Relaxed structures from a DFT study of Rh(cyclo[C(CHCH3)CHCHCHCH])(cod) adsorbed on Rh(211)

They can include metastable forms and reference structures, such as a clean host or a free molecule. Learned potentials proposed many of the starting structures, and made any amorphous part.

A slab (C15H20Rh121), relaxed in rev-vdW-DF2 with the first 60 atoms held:
156
Lattice="13.4753 0 0 -2.6951 13.2031 0 0 0 27.5" pbc="T T F"
Rh 6.738 0 6
Rh -0.27 1.32 6
Rh 6.199 2.641 6
Rh -0.808 3.961 6
Rh 5.66 5.281 6
Rh -1.347 6.601 6
Rh 5.121 7.922 6
Rh -1.887 9.242 6
Rh 4.582 10.562 6
Rh -2.426 11.883 6
Rh 2.156 0.44 6.778
Rh 8.624 1.76 6.778
Rh 1.617 3.081 6.778
Rh 8.085 4.401 6.778
Rh 1.078 5.721 6.778
Rh 7.546 7.042 6.778
Rh 0.539 8.362 6.778
Rh 7.007 9.682 6.778
Rh 0 11.002 6.778
Rh 6.468 12.323 6.778
Rh 11.05 0.88 7.556
Rh 4.043 2.2 7.556
Rh 10.511 3.521 7.556
Rh 3.504 4.841 7.556
Rh 9.972 6.161 7.556
Rh 2.965 7.482 7.556
Rh 9.433 8.802 7.556
Rh 2.426 10.122 7.556
Rh 8.894 11.443 7.556
Rh 1.887 12.763 7.556
Rh 0 0 8.334
Rh 6.468 1.32 8.334
Rh -0.539 2.641 8.334
Rh 5.929 3.961 8.334
Rh -1.078 5.281 8.334
Rh 5.39 6.601 8.334
Rh -1.617 7.922 8.334
Rh 4.851 9.242 8.334
Rh -2.156 10.562 8.334
Rh 4.312 11.883 8.334
Rh 8.894 0.44 9.112
Rh 1.887 1.76 9.112
Rh 8.355 3.081 9.112
Rh 1.347 4.401 9.112
Rh 7.816 5.721 9.112
Rh 0.808 7.042 9.112
Rh 7.277 8.362 9.112
Rh 0.27 9.682 9.112
Rh 6.738 11.002 9.112
Rh -0.269 12.323 9.112
Rh 4.312 0.88 9.89
Rh 10.78 2.2 9.89
Rh 3.773 3.521 9.89
Rh 10.241 4.841 9.89
Rh 3.234 6.161 9.89
Rh 9.702 7.482 9.89
Rh 2.695 8.802 9.89
Rh 9.163 10.122 9.89
Rh 2.156 11.443 9.89
Rh 8.624 12.763 9.89
Rh 13.186 1.315 10.649
Rh 12.651 3.957 10.645
Rh 5.109 7.918 10.648
Rh 6.176 2.634 10.653
Rh 5.638 5.277 10.653
Rh 12.109 6.602 10.667
Rh 11.57 9.245 10.654
Rh 4.568 10.557 10.654
Rh 11.035 11.875 10.658
Rh 4.021 13.197 10.656
Rh 2.126 0.427 11.396
Rh 8.591 1.753 11.396
Rh 1.586 3.085 11.395
Rh 8.055 4.394 11.394
Rh 1.036 5.738 11.431
Rh 7.519 7.029 11.396
Rh 0.504 8.354 11.44
Rh 6.994 9.672 11.392
Rh -0.019 10.986 11.417
Rh 6.442 12.317 11.397
Rh 11.043 0.896 12.203
Rh 4.038 2.19 12.176
Rh 10.51 3.531 12.176
Rh 3.499 4.858 12.181
Rh 9.965 6.173 12.183
Rh 2.949 7.484 12.181
Rh 9.434 8.783 12.193
Rh 2.422 10.106 12.188
Rh 8.901 11.444 12.185
Rh 1.886 12.736 12.196
Rh 13.469 0.013 13.037
Rh 6.453 1.299 13.033
Rh -0.531 2.651 13.011
Rh 5.928 3.958 13.04
Rh -1.068 5.291 13.039
Rh 5.395 6.611 13.032
Rh 4.877 9.257 13.004
Rh -2.152 10.572 13.037
Rh 4.311 11.876 13.028
Rh -1.621 7.953 13.055
Rh 8.871 0.43 13.692
Rh 1.862 1.771 13.693
Rh 8.317 3.066 13.682
Rh 1.346 4.403 13.701
Rh 7.796 5.701 13.692
Rh 7.262 8.355 13.694
Rh 6.733 10.997 13.693
Rh -0.296 12.345 13.684
Rh 0.266 9.692 13.799
Rh 0.767 7.071 13.935
Rh 4.24 0.907 14.408
Rh 10.736 2.159 14.435
Rh 3.719 3.503 14.408
Rh 3.22 6.1 14.418
Rh 2.838 8.789 14.43
Rh 9.095 10.114 14.415
Rh 8.559 12.739 14.417
Rh 10.185 4.739 14.45
Rh 9.641 7.488 14.456
Rh 2.094 11.493 14.508
Rh 11.879 6.461 15.383
H -0.449 4.147 15.809
C 0.39 9.38 15.9
C 0.816 7.952 15.958
H 11.113 2.818 16.233
H -0.611 9.667 16.245
C 10.941 3.961 16.265
C 2.235 7.951 16.346
C 1.561 10.206 16.318
C 12.25 4.651 16.41
H 0.15 7.219 16.459
H 9.587 7.738 16.549
C 2.684 9.298 16.534
H 8.415 5.664 16.62
C 1.544 11.611 16.575
H 2.748 7.068 16.743
H 0.544 12.055 16.653
C 10.184 6.829 16.833
H 3.623 9.587 17.004
H 3.622 11.953 17.129
H 9.063 3.534 17.228
H 5.267 0.173 17.265
C 9.893 4.249 17.331
C 9.297 5.68 17.281
C 11.446 7.123 17.404
H 11.741 8.178 17.426
C 2.61 12.285 17.402
H 0.381 5.26 17.666
C -0.686 5.015 17.792
H 10.342 4.061 18.325
H 8.919 5.935 18.292
C 12.072 6.216 18.448
H -0.718 4.13 18.458
H 2.462 12.077 18.479
H 11.291 5.87 19.146
H -0.687 6.793 19.052

A slab (C15H20Rh121), relaxed in rev-vdW-DF2 with the first 60 atoms held:
156
Lattice="13.4753 0 0 -2.6951 13.2031 0 0 0 27.5" pbc="T T F"
Rh 6.738 0 6
Rh -0.27 1.32 6
Rh 6.199 2.641 6
Rh -0.808 3.961 6
Rh 5.66 5.281 6
Rh -1.347 6.601 6
Rh 5.121 7.922 6
Rh -1.887 9.242 6
Rh 4.582 10.562 6
Rh -2.426 11.883 6
Rh 2.156 0.44 6.778
Rh 8.624 1.76 6.778
Rh 1.617 3.081 6.778
Rh 8.085 4.401 6.778
Rh 1.078 5.721 6.778
Rh 7.546 7.042 6.778
Rh 0.539 8.362 6.778
Rh 7.007 9.682 6.778
Rh 0 11.002 6.778
Rh 6.468 12.323 6.778
Rh 11.05 0.88 7.556
Rh 4.043 2.2 7.556
Rh 10.511 3.521 7.556
Rh 3.504 4.841 7.556
Rh 9.972 6.161 7.556
Rh 2.965 7.482 7.556
Rh 9.433 8.802 7.556
Rh 2.426 10.122 7.556
Rh 8.894 11.443 7.556
Rh 1.887 12.763 7.556
Rh 0 0 8.334
Rh 6.468 1.32 8.334
Rh -0.539 2.641 8.334
Rh 5.929 3.961 8.334
Rh -1.078 5.281 8.334
Rh 5.39 6.601 8.334
Rh -1.617 7.922 8.334
Rh 4.851 9.242 8.334
Rh -2.156 10.562 8.334
Rh 4.312 11.883 8.334
Rh 8.894 0.44 9.112
Rh 1.887 1.76 9.112
Rh 8.355 3.081 9.112
Rh 1.347 4.401 9.112
Rh 7.816 5.721 9.112
Rh 0.808 7.042 9.112
Rh 7.277 8.362 9.112
Rh 0.27 9.682 9.112
Rh 6.738 11.002 9.112
Rh -0.269 12.323 9.112
Rh 4.312 0.88 9.89
Rh 10.78 2.2 9.89
Rh 3.773 3.521 9.89
Rh 10.241 4.841 9.89
Rh 3.234 6.161 9.89
Rh 9.702 7.482 9.89
Rh 2.695 8.802 9.89
Rh 9.163 10.122 9.89
Rh 2.156 11.443 9.89
Rh 8.624 12.763 9.89
Rh 12.656 3.959 10.646
Rh 12.118 6.597 10.643
Rh 11.571 9.238 10.648
Rh 4.561 10.554 10.638
Rh 4.019 13.196 10.643
Rh 13.19 1.32 10.652
Rh 6.175 2.644 10.665
Rh 5.637 5.286 10.671
Rh 5.099 7.909 10.667
Rh 11.033 11.883 10.65
Rh 2.132 0.445 11.402
Rh 8.582 1.761 11.398
Rh 1.596 3.07 11.404
Rh 8.041 4.411 11.445
Rh 1.053 5.709 11.399
Rh 7.508 7.018 11.421
Rh 0.508 8.355 11.389
Rh 6.976 9.67 11.381
Rh -0.037 11.001 11.391
Rh 6.433 12.32 11.387
Rh 11.048 0.88 12.165
Rh 4.046 2.212 12.206
Rh 10.497 3.521 12.17
Rh 3.518 4.817 12.199
Rh 9.963 6.15 12.174
Rh 2.967 7.487 12.173
Rh 9.426 8.799 12.162
Rh 2.415 10.135 12.173
Rh 8.892 11.448 12.165
Rh 1.874 12.777 12.188
Rh 0.006 0.004 13.034
Rh 6.473 1.298 13.035
Rh -0.538 2.635 13.037
Rh 12.379 5.28 13.021
Rh 11.831 7.922 13.026
Rh 4.845 9.262 13.017
Rh 11.307 10.557 13.028
Rh 4.309 11.882 12.998
Rh 5.939 3.938 13.059
Rh 5.387 6.631 13.239
Rh 8.906 0.426 13.686
Rh 1.892 1.766 13.717
Rh 8.332 3.051 13.746
Rh 1.297 4.372 13.698
Rh 0.743 7.046 13.685
Rh 7.282 8.416 13.67
Rh 0.225 9.673 13.678
Rh 6.731 11.011 13.688
Rh -0.305 12.313 13.683
Rh 7.818 5.691 13.909
Rh 10.748 2.17 14.403
Rh 10.248 4.79 14.418
Rh 3.055 6.152 14.379
Rh 9.689 7.509 14.415
Rh 2.595 8.805 14.391
Rh 9.122 10.133 14.407
Rh 2.073 11.389 14.403
Rh 8.589 12.751 14.406
Rh 4.272 0.797 14.487
Rh 3.773 3.604 14.546
Rh 6.107 2.525 15.419
C 5.631 6.745 15.41
H 8.201 0.766 15.634
H 5.899 7.794 15.621
C 6.652 5.718 15.743
H 4.072 12.141 15.653
C 8.002 6.111 16.044
C 4.339 6.267 15.951
H 8.117 7.201 16.199
C 7.315 0.867 16.301
C 5.954 4.515 16.298
C 4.504 4.84 16.265
H 9.221 4.329 16.439
C 4.313 0.49 16.573
H 3.777 6.914 16.646
C 4.006 12.729 16.594
H 3.252 0.205 16.702
H 3.666 2.47 16.787
C 4.585 1.887 16.943
C 8.919 5.288 16.917
H 2.17 11.631 16.889
H 3.857 4.437 17.05
H 8.258 2.615 17.058
C 2.561 12.647 17.118
C 7.376 1.978 17.153
H 9.828 5.85 17.175
H 6.34 4.255 17.294
H 4.682 12.203 17.298
H 8.42 5.005 17.865
H 2.549 12.71 18.225
C 5.15 2.218 18.329
C 6.661 1.988 18.488
H 4.926 3.274 18.54
H 6.859 1.026 18.993
H 4.582 1.639 19.082
H 7.092 2.763 19.139

A slab (C15H20Rh121), relaxed in rev-vdW-DF2 with the first 60 atoms held:
156
Lattice="13.4753 0 0 -2.6951 13.2031 0 0 0 27.5" pbc="T T F"
Rh 6.738 0 6
Rh -0.27 1.32 6
Rh 6.199 2.641 6
Rh -0.808 3.961 6
Rh 5.66 5.281 6
Rh -1.347 6.601 6
Rh 5.121 7.922 6
Rh -1.887 9.242 6
Rh 4.582 10.562 6
Rh -2.426 11.883 6
Rh 2.156 0.44 6.778
Rh 8.624 1.76 6.778
Rh 1.617 3.081 6.778
Rh 8.085 4.401 6.778
Rh 1.078 5.721 6.778
Rh 7.546 7.042 6.778
Rh 0.539 8.362 6.778
Rh 7.007 9.682 6.778
Rh 0 11.002 6.778
Rh 6.468 12.323 6.778
Rh 11.05 0.88 7.556
Rh 4.043 2.2 7.556
Rh 10.511 3.521 7.556
Rh 3.504 4.841 7.556
Rh 9.972 6.161 7.556
Rh 2.965 7.482 7.556
Rh 9.433 8.802 7.556
Rh 2.426 10.122 7.556
Rh 8.894 11.443 7.556
Rh 1.887 12.763 7.556
Rh 0 0 8.334
Rh 6.468 1.32 8.334
Rh -0.539 2.641 8.334
Rh 5.929 3.961 8.334
Rh -1.078 5.281 8.334
Rh 5.39 6.601 8.334
Rh -1.617 7.922 8.334
Rh 4.851 9.242 8.334
Rh -2.156 10.562 8.334
Rh 4.312 11.883 8.334
Rh 8.894 0.44 9.112
Rh 1.887 1.76 9.112
Rh 8.355 3.081 9.112
Rh 1.347 4.401 9.112
Rh 7.816 5.721 9.112
Rh 0.808 7.042 9.112
Rh 7.277 8.362 9.112
Rh 0.27 9.682 9.112
Rh 6.738 11.002 9.112
Rh -0.269 12.323 9.112
Rh 4.312 0.88 9.89
Rh 10.78 2.2 9.89
Rh 3.773 3.521 9.89
Rh 10.241 4.841 9.89
Rh 3.234 6.161 9.89
Rh 9.702 7.482 9.89
Rh 2.695 8.802 9.89
Rh 9.163 10.122 9.89
Rh 2.156 11.443 9.89
Rh 8.624 12.763 9.89
Rh 13.179 1.315 10.654
Rh 6.182 2.638 10.652
Rh 12.64 3.959 10.655
Rh 5.643 5.278 10.653
Rh 12.102 6.599 10.652
Rh 5.104 7.919 10.652
Rh 11.566 9.236 10.653
Rh 4.567 10.563 10.653
Rh 11.026 11.874 10.65
Rh 4.029 13.201 10.657
Rh 2.133 0.435 11.383
Rh 8.602 1.76 11.398
Rh 1.587 3.075 11.39
Rh 8.057 4.383 11.404
Rh 1.047 5.715 11.391
Rh 7.516 7.036 11.394
Rh 0.504 8.353 11.393
Rh 6.976 9.68 11.398
Rh -0.036 10.993 11.391
Rh 6.443 12.328 11.427
Rh 11.043 0.889 12.229
Rh 4.055 2.198 12.175
Rh 10.505 3.501 12.213
Rh 3.507 4.84 12.175
Rh 9.969 6.136 12.19
Rh 2.965 7.484 12.173
Rh 9.427 8.807 12.177
Rh 2.425 10.124 12.172
Rh 8.875 11.46 12.204
Rh 1.889 12.762 12.176
Rh 0.028 0.008 12.98
Rh 6.485 1.321 13.045
Rh -0.528 2.649 13.008
Rh 5.922 3.969 13.039
Rh -1.063 5.284 13.024
Rh 5.385 6.606 13.041
Rh 11.854 7.921 13.037
Rh 4.846 9.246 13.026
Rh 11.317 10.566 13.037
Rh 4.31 11.881 13.03
Rh 1.892 1.765 13.683
Rh 8.331 3.072 13.693
Rh 1.346 4.401 13.694
Rh 7.788 5.724 13.691
Rh 0.795 7.036 13.691
Rh 7.253 8.367 13.69
Rh 0.248 9.675 13.688
Rh -0.282 12.324 13.683
Rh 8.887 0.438 13.769
Rh 6.723 11.017 13.755
Rh 4.254 0.87 14.412
Rh 3.718 3.51 14.416
Rh 10.19 4.876 14.425
Rh 3.176 6.15 14.413
Rh 9.629 7.477 14.403
Rh 2.63 8.779 14.406
Rh 9.111 10.067 14.415
Rh 2.076 11.423 14.407
Rh 8.677 12.695 14.509
Rh 10.787 2.239 14.584
H 3.902 13.06 15.603
H -2.378 13.181 15.831
H -0.394 2.531 15.929
H 4.425 9.669 15.911
C 12.768 0.309 16.008
C 12.369 1.709 16.034
Rh 6.452 12.453 16.094
H 10.388 5.194 16.417
H 6.738 9.756 16.511
H 2.754 11.18 16.453
C 4.337 12.643 16.523
C 10.304 2.983 16.621
C 11.066 1.78 16.661
H 11.978 4.387 16.736
C 9.087 12.751 16.71
H 9.245 2.887 16.885
C 10.901 4.328 16.938
C 4.597 10.136 16.904
H 7.741 1.394 17.009
C 6.064 10.464 17.009
C 3.692 11.37 17.037
C 10.683 0.415 17.133
H 9.295 11.776 17.146
C 7.727 0.35 17.343
H 4.332 9.366 17.655
H 10.731 4.576 18.003
C 6.599 11.285 18.008
H 3.345 11.511 18.073
H 10.341 0.368 18.169
H 7.667 11.172 18.211
C 7.953 0.122 18.817
C 5.788 11.905 19.136
H 8.662 0.878 19.191
H 7.012 0.309 19.368
H 4.95 11.237 19.386
H 6.415 11.95 20.039

A slab (C15H20Rh121), relaxed in rev-vdW-DF2 with the first 60 atoms held:
156
Lattice="13.4753 0 0 -2.6951 13.2031 0 0 0 27.5" pbc="T T F"
Rh 6.738 0 6
Rh -0.27 1.32 6
Rh 6.199 2.641 6
Rh -0.808 3.961 6
Rh 5.66 5.281 6
Rh -1.347 6.601 6
Rh 5.121 7.922 6
Rh -1.887 9.242 6
Rh 4.582 10.562 6
Rh -2.426 11.883 6
Rh 2.156 0.44 6.778
Rh 8.624 1.76 6.778
Rh 1.617 3.081 6.778
Rh 8.085 4.401 6.778
Rh 1.078 5.721 6.778
Rh 7.546 7.042 6.778
Rh 0.539 8.362 6.778
Rh 7.007 9.682 6.778
Rh 0 11.002 6.778
Rh 6.468 12.323 6.778
Rh 11.05 0.88 7.556
Rh 4.043 2.2 7.556
Rh 10.511 3.521 7.556
Rh 3.504 4.841 7.556
Rh 9.972 6.161 7.556
Rh 2.965 7.482 7.556
Rh 9.433 8.802 7.556
Rh 2.426 10.122 7.556
Rh 8.894 11.443 7.556
Rh 1.887 12.763 7.556
Rh 0 0 8.334
Rh 6.468 1.32 8.334
Rh -0.539 2.641 8.334
Rh 5.929 3.961 8.334
Rh -1.078 5.281 8.334
Rh 5.39 6.601 8.334
Rh -1.617 7.922 8.334
Rh 4.851 9.242 8.334
Rh -2.156 10.562 8.334
Rh 4.312 11.883 8.334
Rh 8.894 0.44 9.112
Rh 1.887 1.76 9.112
Rh 8.355 3.081 9.112
Rh 1.347 4.401 9.112
Rh 7.816 5.721 9.112
Rh 0.808 7.042 9.112
Rh 7.277 8.362 9.112
Rh 0.27 9.682 9.112
Rh 6.738 11.002 9.112
Rh -0.269 12.323 9.112
Rh 4.312 0.88 9.89
Rh 10.78 2.2 9.89
Rh 3.773 3.521 9.89
Rh 10.241 4.841 9.89
Rh 3.234 6.161 9.89
Rh 9.702 7.482 9.89
Rh 2.695 8.802 9.89
Rh 9.163 10.122 9.89
Rh 2.156 11.443 9.89
Rh 8.624 12.763 9.89
Rh 13.186 1.312 10.65
Rh 12.65 3.955 10.645
Rh 4.024 13.197 10.65
Rh 6.176 2.636 10.652
Rh 5.637 5.279 10.662
Rh 12.112 6.603 10.671
Rh 5.108 7.92 10.654
Rh 11.574 9.242 10.656
Rh 4.568 10.558 10.652
Rh 11.033 11.873 10.658
Rh 2.125 0.427 11.392
Rh 8.589 1.751 11.393
Rh 1.585 3.089 11.397
Rh 8.055 4.396 11.392
Rh 1.036 5.731 11.429
Rh 7.528 7.033 11.391
Rh 6.996 9.671 11.389
Rh -0.024 10.976 11.425
Rh 6.444 12.315 11.393
Rh 0.507 8.351 11.456
Rh 11.041 0.897 12.204
Rh 4.032 2.214 12.17
Rh 10.505 3.527 12.174
Rh 3.499 4.875 12.205
Rh 9.968 6.174 12.182
Rh 2.959 7.479 12.174
Rh 9.441 8.782 12.199
Rh 2.421 10.113 12.185
Rh 8.898 11.442 12.186
Rh 1.884 12.752 12.166
Rh 13.47 0.004 13.038
Rh 6.45 1.303 13.03
Rh -0.537 2.637 13.009
Rh 5.923 3.964 13.044
Rh 12.395 5.27 13.046
Rh 5.402 6.619 13.035
Rh 4.865 9.246 13.018
Rh -2.152 10.563 13.035
Rh 4.317 11.875 13.031
Rh -1.615 7.947 13.064
Rh 8.865 0.427 13.687
Rh 1.864 1.755 13.692
Rh 8.306 3.06 13.676
Rh 1.347 4.37 13.694
Rh 7.793 5.702 13.688
Rh 7.268 8.356 13.693
Rh 6.726 10.993 13.691
Rh -0.291 12.341 13.685
Rh 0.761 7.006 13.865
Rh 0.275 9.726 13.869
Rh 4.252 0.896 14.399
Rh 10.723 2.158 14.434
Rh 3.724 3.481 14.409
Rh 10.169 4.741 14.434
Rh 2.717 8.818 14.409
Rh 9.097 10.116 14.417
Rh 2.132 11.514 14.415
Rh 8.558 12.738 14.415
Rh 3.213 6.139 14.485
Rh 9.652 7.478 14.463
Rh 11.874 6.423 15.459
H -0.561 4.086 15.957
C 0.95 7.091 15.984
C 0.368 9.592 16.029
C 1.341 8.512 16.156
H -0.67 9.247 16.154
H 10.947 2.781 16.264
C 10.799 3.929 16.272
C 2.147 6.276 16.328
C 12.106 4.596 16.508
H 8.291 5.71 16.518
H 0.015 6.818 16.537
H 9.525 7.745 16.486
C 2.741 8.55 16.529
H 1.646 11.343 16.478
C 3.225 7.179 16.596
H -0.12 11.63 16.601
H 2.07 5.271 16.746
C 10.094 6.813 16.78
C 0.662 10.877 16.766
H 4.18 6.905 17.043
H 3.265 9.392 16.986
H 8.848 3.558 17.108
C 9.154 5.695 17.205
C 9.693 4.242 17.273
C 11.321 7.094 17.439
H 11.62 8.146 17.503
C -0.95 4.918 17.944
H 0.139 5.077 17.946
H 0.758 10.699 17.855
H 8.757 5.967 18.204
H 10.069 4.029 18.292
C 11.842 6.175 18.53
H 12.348 4.039 18.593
H 11.005 5.891 19.191
H -0.92 6.726 19.16

A slab (C15H20Rh121), relaxed in rev-vdW-DF2 with the first 60 atoms held:
156
Lattice="13.4753 0 0 -2.6951 13.2031 0 0 0 27.5" pbc="T T F"
Rh 6.738 0 6
Rh -0.27 1.32 6
Rh 6.199 2.641 6
Rh -0.808 3.961 6
Rh 5.66 5.281 6
Rh -1.347 6.601 6
Rh 5.121 7.922 6
Rh -1.887 9.242 6
Rh 4.582 10.562 6
Rh -2.426 11.883 6
Rh 2.156 0.44 6.778
Rh 8.624 1.76 6.778
Rh 1.617 3.081 6.778
Rh 8.085 4.401 6.778
Rh 1.078 5.721 6.778
Rh 7.546 7.042 6.778
Rh 0.539 8.362 6.778
Rh 7.007 9.682 6.778
Rh 0 11.002 6.778
Rh 6.468 12.323 6.778
Rh 11.05 0.88 7.556
Rh 4.043 2.2 7.556
Rh 10.511 3.521 7.556
Rh 3.504 4.841 7.556
Rh 9.972 6.161 7.556
Rh 2.965 7.482 7.556
Rh 9.433 8.802 7.556
Rh 2.426 10.122 7.556
Rh 8.894 11.443 7.556
Rh 1.887 12.763 7.556
Rh 0 0 8.334
Rh 6.468 1.32 8.334
Rh -0.539 2.641 8.334
Rh 5.929 3.961 8.334
Rh -1.078 5.281 8.334
Rh 5.39 6.601 8.334
Rh -1.617 7.922 8.334
Rh 4.851 9.242 8.334
Rh -2.156 10.562 8.334
Rh 4.312 11.883 8.334
Rh 8.894 0.44 9.112
Rh 1.887 1.76 9.112
Rh 8.355 3.081 9.112
Rh 1.347 4.401 9.112
Rh 7.816 5.721 9.112
Rh 0.808 7.042 9.112
Rh 7.277 8.362 9.112
Rh 0.27 9.682 9.112
Rh 6.738 11.002 9.112
Rh -0.269 12.323 9.112
Rh 4.312 0.88 9.89
Rh 10.78 2.2 9.89
Rh 3.773 3.521 9.89
Rh 10.241 4.841 9.89
Rh 3.234 6.161 9.89
Rh 9.702 7.482 9.89
Rh 2.695 8.802 9.89
Rh 9.163 10.122 9.89
Rh 2.156 11.443 9.89
Rh 8.624 12.763 9.89
Rh 4.562 10.559 10.649
Rh 11.028 11.88 10.649
Rh 4.022 13.2 10.648
Rh 13.186 1.319 10.656
Rh 6.179 2.639 10.66
Rh 12.654 3.959 10.666
Rh 5.647 5.281 10.653
Rh 12.11 6.59 10.667
Rh 5.105 7.92 10.653
Rh 11.568 9.235 10.659
Rh 2.122 0.44 11.396
Rh 8.591 1.764 11.403
Rh 1.589 3.087 11.413
Rh 8.073 4.401 11.384
Rh 1.059 5.715 11.441
Rh 7.536 7.032 11.39
Rh 0.513 8.333 11.428
Rh 6.982 9.671 11.393
Rh -0.027 10.987 11.395
Rh 6.439 12.318 11.392
Rh 11.041 0.9 12.203
Rh 4.039 2.223 12.193
Rh 10.512 3.536 12.2
Rh 3.511 4.837 12.171
Rh 9.976 6.14 12.217
Rh 2.946 7.465 12.198
Rh 9.435 8.784 12.194
Rh 2.429 10.107 12.174
Rh 8.891 11.435 12.181
Rh 1.879 12.769 12.169
Rh 6.451 1.311 13.034
Rh -0.528 2.647 13.022
Rh 5.939 3.973 13.032
Rh -1.074 5.265 13.043
Rh 5.396 6.611 13.026
Rh -1.618 7.953 13.003
Rh 4.836 9.245 13.027
Rh 11.316 10.566 13.029
Rh 4.309 11.883 13.033
Rh 10.771 13.198 13.033
Rh 8.869 0.426 13.691
Rh 1.879 1.718 13.679
Rh 8.325 3.058 13.673
Rh 7.774 5.732 13.673
Rh 7.248 8.37 13.679
Rh 0.263 9.699 13.701
Rh 6.714 10.996 13.688
Rh -0.293 12.308 13.691
Rh 1.345 4.36 13.786
Rh 0.775 7.056 13.977
Rh 4.264 0.831 14.405
Rh 10.754 2.156 14.426
Rh 3.245 6.145 14.426
Rh 2.664 8.852 14.419
Rh 9.088 10.124 14.414
Rh 2.104 11.452 14.403
Rh 8.554 12.739 14.411
Rh 3.763 3.47 14.477
Rh 9.632 7.46 14.483
Rh 10.115 4.803 14.6
Rh 11.943 6.644 15.227
C 1.458 4.294 15.927
H 8.262 3.368 15.974
C 0.951 6.807 16.114
H 0.437 3.991 16.181
C 1.895 5.688 16.159
C 2.603 3.436 16.292
C 8.909 4.205 16.303
H 10.44 2.707 16.35
H 7.455 7.082 16.44
C 10.271 3.82 16.483
C 3.291 5.675 16.537
H -0.042 6.42 16.507
H 2.294 8.499 16.541
H 2.481 2.412 16.646
C 3.72 4.281 16.596
C 9.553 7.352 16.612
H 9.448 8.457 16.662
H 0.557 8.841 16.783
C 1.322 8.06 16.884
H 7.058 4.942 17.013
H 3.826 6.488 17.031
C 10.885 6.918 17.034
H 4.636 3.957 17.091
H 12.254 4.245 17.116
C 8.265 6.702 17.086
C 8.124 5.165 17.183
H 11.517 7.794 17.286
C 11.235 4.349 17.52
C 11.053 5.786 18.046
H 1.467 7.84 17.959
H 8.043 7.111 18.094
H 8.327 4.851 18.224
H 11.197 3.664 18.391
H 11.948 6.003 18.653
H 10.204 5.813 18.751
